Simulation summary

At the r²SCAN+rVV10 level, tetragonal (P42/nmc) ZrO2 with Ge on 9.38% of the cation sites (stress-free, one quasi-random Zr29Ge3O64 cell) shows a Bader charge of Ge (average) of 2.49 e, a Bader charge of Zr (average) of 2.70 e and a Bader charge of O (average) of -1.34 e. At the HSE06 level, one added water molecule (whole or as two hydroxyls) in amorphous In-Zn oxide (In:Zn = 1:1) (mean over sites beside voids, Fermi level at the conduction band minimum, against water vapour) (remark: a learned potential made the glass; not checked against measurements, and a related check on crystals missed; without dispersion) shows a formation energy (charge 0, as two hydroxyls) of -0.89 eV and a formation energy (charge 0, as a whole molecule) of -0.22 eV. At the RPBE//rev-vdW-DF2 level, the reaction CH3N* → CH3* + N* on Cu(111) shows a forward activation barrier from the adsorbed reactant of 2.20 eV. According to LAK on r²SCAN geometries, an In atom (bonded to 5 O at 2.05 to 2.27 Å) in amorphous In-Ga-Zn oxide (In:Ga:Zn = 3:1:1) (defect-free, quenched sample 1) (remark: such values missed their lab check, which had only other elements; a learned potential made the glass) has a ¹¹⁵In quadrupolar coupling constant C_Q of 325 MHz. According to r2SCAN, the W vacancy at the energy maximum along the 1/2[1-11] slip on (110) in W (Im-3m, No. 229) (remark: not checked against measurements; the reference site may not be converged) has an E_seg at the site nearest the fault plane, negative for binding of -0.958 eV. According to r²SCAN+rVV10, one Bi atom on free-standing monolayer 1T-HfSe2 with one Se vacancy in the upper face (remark: not checked against measurements; may not be converged) has a ΔE‡ for downward passage through the sheet, relative to the landing site on the upper face of 4.38 eV and a penetration barrier from below, relative to the landing site of 1.76 eV. At the r²SCAN-D4//ωB97X-D3(BJ) level, the gas-phase dissociative electron attachment e⁻ + RhMeCl2 → RhMeCl⁻ + Cl (remark: not checked against measurements; a ground state's spin is unsure) shows a thermochemical threshold Eth(0 K) of 1.35 eV. At the harmonic transition-state theory on rev-vdW-DF2 level, H atom transfer from adsorbed CH3N to the Al-terminated θ-CuAl2(001) surface, leaving CH2N* (remark: this method missed its lab check on barriers) shows a log10 kf(200 °C) in s⁻¹ of -0.3, a log10 kf(300 °C) in s⁻¹ of 2.0, a log10 kf(400 °C) in s⁻¹ of 3.6 and a common logarithm of the rate constant of the back reaction in s⁻¹ per site, at 300 °C and unit coverages of 7.9.